DFT results

Crystal & Space group & Case & Method & Remark & Result & experiment \\
\hline
HoOH & F-43m, No. 216 & O-site N, 25% N & PBEsol & - & cell length a 5.194 Å; ⟨d$_{NN}$⟩ (dopant site, 4-fold coordination) 2.234 Å; change in cell volume per atom -1.110 % & - \\
CoAsS & Pmn21 & Se substituting for S, 1 in 8 & r2SCAN & - & cell length a 3.480 Å; lattice parameter b 4.606 Å; cell length c 5.569 Å; ⟨d$_{NN}$⟩ (dopant site, 4-fold coordination) 2.357 Å; change in cell volume per atom 1.256 % & - \\
Cd$_{3}$STe$_{2}$ & Imm2, No. 44 & - & r2SCAN & - & cell length a 4.479 Å; lattice parameter b 13.46 Å; cell length c 6.293 Å & - \\
CaTaNi$_{6}$ & P4/mmm, No. 123 & - & r2SCAN & - & cell length a 3.713 Å; cell length c 7.445 Å; theoretical density 9.275 g/cm3; average nearest-neighbour interatomic distance 2.553 Å; average distance from Ni to its 12 nearest neighbors 2.629 Å & - \\
Nb$_{3}$GaC & Cmcm, No. 63 & Nb-site Hf (14-fold site), 1 in 18 & r2SCAN & - & cell length a 3.297 Å; lattice parameter b 10.72 Å; cell length c 8.463 Å; ⟨d$_{NN}$⟩ (dopant site, 2-fold coordination) 2.216 Å; change in cell volume per atom 0.641 % & - \\
Na$_{2}$AcSbTe$_{4}$ & P2/m, No. 10 & - & r2SCAN & - & cell length a 7.986 Å; lattice parameter b 4.600 Å; cell length c 7.996 Å & - \\
B11 TiAu & - & - & r2SCAN & - & cell length a 3.325 Å; cell length c 6.087 Å; theoretical density 12.08 g/cm3; average nearest-neighbour interatomic distance 2.719 Å; separation of the closest pair of atoms 2.719 Å & a = 3.33 Å (TiCu type (B11), room-temperature phase) \\
Na$_{2}$TeO$_{3}$ & P2$_{1}$/c, No. 14 & O-site N (site 3 of 3), 1 in 24 & HSE06 & - & cell length a 4.973 Å; lattice parameter b 10.33 Å; cell length c 6.896 Å; average distance from the dopant site to its nearest neighbor 1.949 Å; change in cell volume per atom 0.612 % & - \\
WPt$_{9}$In$_{2}$ & P4/mmm, No. 123 & Pt-site Co (site 3 of 4), 1 in 18 & r2SCAN & - & cell length a 3.977 Å; cell length c 11.96 Å; ⟨d$_{NN}$⟩ (dopant site, 12-fold coordination) 2.817 Å; change in cell volume per atom -0.826 % & - \\
CaMn$_{4}$Al$_{8}$ & I4/mmm, No. 139 & - & r2SCAN & not the ground state; doubtful & cell length a 8.779 Å; cell length c 4.885 Å & - \\
Nb2Ti3C5 & R-3m & - & r2SCAN & - & cell length a 3.110 Å; cell length c 37.96 Å & - \\
Ni$_{2}$Au$_{3}$CuSn$_{6}$ & P-31m, No. 162 & - & r2SCAN & - & cell length a 7.193 Å; cell length c 5.324 Å & - \\
Ag$_{2}$ClF$_{2}$ & Fddd, No. 70 & Cl-site Se, 1 in 6 & r2SCAN & - & cell length a 7.850 Å; lattice parameter b 8.986 Å; cell length c 9.530 Å; ⟨d$_{NN}$⟩ (dopant site, 2-fold coordination) 2.548 Å; change in cell volume per atom -0.098 % & - \\
Ca$_{2}$CoC$_{2}$N$_{2}$ & C2/c, No. 15 & - & r2SCAN & - & cell length a 10.95 Å; lattice parameter b 7.292 Å; cell length c 4.904 Å & - \\
Pt$_{3}$S$_{2}$Se$_{4}$ & - & Se-site Cl (site 1 of 2) in a sheet, 1 in 12 & r2SCAN & - & cell length a 3.626 Å; lattice parameter b 18.99 Å; distance between the outermost atomic planes 3.158 Å; ⟨d$_{NN}$⟩ (dopant site, 3-fold coordination) 2.653 Å; relative variation of the area per atom -0.181 % & - \\
InBi & P4/nmm & Co substituting for In, 1 in 16 & PBEsol & - & cell length a 4.945 Å; cell length c 4.699 Å; ⟨d$_{NN}$⟩ (dopant site, 12-fold coordination) 3.371 Å; change in cell volume per atom -1.895 % & - \\
AgIn & P6/mmm & Au substituting for Ag, 1 in 18 & r2SCAN & - & cell length a 5.764 Å; cell length c 4.768 Å; ⟨d$_{NN}$⟩ (dopant site, 10-fold coordination) 2.896 Å; change in cell volume per atom -0.010 % & - \\
Zr$_{2}$TiVC$_{4}$ & R3m, No. 160 & vanadium-site Cr, 1 in 4 & r2SCAN & - & cell length a 3.183 Å; cell length c 30.86 Å; ⟨d$_{NN}$⟩ (dopant site, 6-fold coordination) 2.178 Å; change in cell volume per atom 0.136 % & - \\
ScInTe$_{3}$ & Cc, No. 9 & - & r2SCAN+rVV10 & - & cell length a 4.281 Å; lattice parameter b 21.83 Å; cell length c 7.066 Å & - \\
NbSe$_{2}$ & P6$_{3}$/mmc, No. 194 & Se-site P (site 2 of 2), 1 in 32 & r2SCAN+D3(BJ) & - & cell length a 3.472 Å; cell length c 24.87 Å; ⟨d$_{NN}$⟩ (dopant site, 3-fold coordination) 2.444 Å; change in cell volume per atom -0.440 % & - \\
HfSnS2Te2 & P-3m1 & - & rVV10 & - & cell length a 3.871 Å; cell length c 12.52 Å & - \\
TeAsI & C2/m, No. 12 & As-site P, 1 in 12 & r2SCAN+D3(BJ) & - & cell length a 13.79 Å; lattice parameter b 4.051 Å; cell length c 9.088 Å; ⟨d$_{NN}$⟩ (dopant site, 5-fold coordination) 2.824 Å; change in cell volume per atom -0.509 % & - \\
Ti$_{4}$InN & P2$_{1}$/m, No. 11 & In-site Pb, 1 in 4 & r2SCAN & - & cell length a 4.434 Å; lattice parameter b 5.841 Å; cell length c 7.410 Å; ⟨d$_{NN}$⟩ (dopant site, 13-fold coordination) 3.025 Å; change in cell volume per atom 0.577 % & - \\
Nb$_{2}$CrFe$_{3}$ & R-3m, No. 166 & - & r2SCAN & - & cell length a 4.853 Å; cell length c 11.26 Å & - \\